When InCuNi₄ [F4̄3m] is calculated with DFT-PBEsol (remark: without LO-TO splitting), the highest zone-center phonon is 402 cm-1.

We ran PBEsol+DMFT on VSe₃ [Cmcm] (under 1 GPa) and found that its largest lasting moment of a d shell in the paramagnet is 0.135 μB, its largest instantaneous moment of a d shell is 1.808 μB and its mass enhancement of the quasiparticles is 1.110.

When InPd₅Zr [P4/mmm] is calculated with MACE-MPA-0 (machine-learned potential), the shear modulus (Hill average) is 45.75 GPa, the Young's modulus (Hill average) is 121.4 GPa, the elastic constant C11 is 168.1 GPa, the elastic constant C12 is 108.5 GPa, the elastic constant C13 is 93.81 GPa and the elastic constant C33 is 137.0 GPa.

When CoNiCaC₂ [I4̄m2] is calculated with PET-OMat-S (machine-learned potential), the elastic constant C44 is 24.40 GPa, the Poisson's ratio (Hill average) is 0.295, the longitudinal speed of sound in a polycrystal is 6.063 km/s, the transverse speed of sound in a polycrystal is 3.271 km/s and the elastic Debye temperature is 479.6 K.

We ran r²SCAN+D3(BJ) on NbZr₂HfTe₈ [P2/m] and found that its formation energy is -0.9 eV/atom.

When C₂H₅O₃Re [P2₁/c] (under 4.5 GPa) is calculated with B1WC, the calculated smallest direct gap is 4.751 eV.

When Ti3GeN2 [P63/mmc] (-0.75% biaxial strain in the (11-20) plane) is calculated with DFT-r2SCAN, the volume is 12 Å³/atom.

When AuCuSr₄As₂ [P4/mmm] (ordering with P4/mmm symmetry, 67% of pairs unlike) is calculated with DFT-PBEsol, the energy relative to the P4/mmm order with 100% unlike pairs is 71.05 meV/atom.